Calculated properties

| Compound | Space group | System | expt. | Theory | Remark | Result |
|---|---|---|---|---|---|---|
| Ti3NbMoAl3 | P4mm, tetragonal | substitutional germanium impurity at the aluminum site (GeAl) (next to 4 Al, 4 Nb and 4 Ti), substitution level 1/12 | - | r²SCAN | - | N(E) within ~0.4 eV of EF 0.842 states/eV per atom |
| Cd3Pb2Sn3S8 | Pmm2, orthorhombic | - | - | PET-OMat-S (machine-learned potential) | - | max. Γ phonon freq. (computed cell) 248.6 cm⁻¹; formation energy referenced to the Pmm2 phases of Pb5Sn3S8 and Cd5Sn3S8 26.99 meV per atom |
| ordered Mg0.125Zn0.875S0.5Se0.5 | P1, triclinic | neutral selenium interstitial (Se(i)), 32 atoms/cell | - | HSE06 | - | computed largest energy gap near the Fermi level 2.390 eV; computed energy separation between the highest filled and lowest empty states 2.390 eV |
| NiAgCu4 | P-3m1, trigonal | (10-10) surface plane, 4.5 Å thick film | - | HSE06 | doubtful: it includes the strain energy of another functional's geometry | γ_surf 1.2 J/m^2 |
| K2PbSSe | P2_1/m, monoclinic | (010) surface plane, 10.8 Å thick film | - | r²SCAN | - | ionization potential 4.1 eV |
| CaScZnGa | F-43m, cubic | (110) surface plane, 9.7 Å thick film | - | GGA-PBEsol | - | γ_surf 1.0 J/m^2 |
| MnCo3Pt7Ni5 | Imm2, orthorhombic | substitutional aluminum impurity at the platinum site (AlPt) (site 4 of 7), x_Al = 14.3% | - | GGA-PBEsol | - | N(E) within ~0.4 eV of EF 1.240 states/eV per atom; DOS spin polarization near EF -34.05 %; net spin magnetic moment per cell 11.72 Bohr magnetons; maximum site-projected spin moment 2.827 Bohr magnetons |
| Ca2MgNi2 | Immm, orthorhombic | (100) surface plane, 8.3 Å thick film | - | r²SCAN+rVV10 | - | γ_surf 1.1 J/m^2 |
| YSc2Pd4Zn | R-3m, rhombohedral | (11-20) surface plane, 4.6 Å thick film | - | HISS | doubtful: it includes the strain energy of another functional's geometry | γ_surf 1.1 J/m^2 |
| Ti2NbRh3 | P4/mmm | (110) surface, 6.2 Å film | - | HSE06 | - | N(E) within ~0.2 eV of EF 0.513 states/eV per atom |
| ZrRhSn | P-62c, hexagonal | substitutional lead impurity at the tin site (PbSn), substitution level 1/12 | - | HSE12s | - | N(E) within ~0.4 eV of EF 0.284 states/eV per atom |
| rhombohedral lithium niobate | R3c, rhombohedral | substitutional arsenic impurity at the oxygen site (AsO), substitution level 1/24 | - | r²SCAN | doubtful: the cells may differ in a second way, such as a distortion that only some of them made, so their differences needn't come from the stated change | average nearest-neighbor distance at the 4-coordinate dopant site 2.341 Å |
| Ba2Pt4NiGe3 | P-4m2, tetragonal | neutral platinum-site vacancy (VPt) (site 1 of 3), 30-atom supercell, elemental reference states | - | LDA | doubtful: it includes the strain energy of another functional's geometry | formation energy 1.4 eV |
| Pt9Zn2Sn | P4/mmm, tetragonal | neutral carbon interstitial (C(i)), 24 atoms/cell | - | LDA | - | N(E) within ~0.4 eV of EF 0.542 states/eV per atom |
| orthorhombic perovskite YGaO3 | - | substitutional selenium impurity at the oxygen site (SeO) (4-fold site), substitution level 1/24 | - | SevenNet-l3i5 (machine-learned potential) | - | substitution energy E_sub 5.1 eV |
| cuprous chromite | C2/m, monoclinic | - | CuCrO2 (R-3m): band gap 3.2 eV | r²SCAN-L | - | computed largest energy gap near the Fermi level 1.647 eV; computed energy separation between the highest filled and lowest empty states 1.647 eV |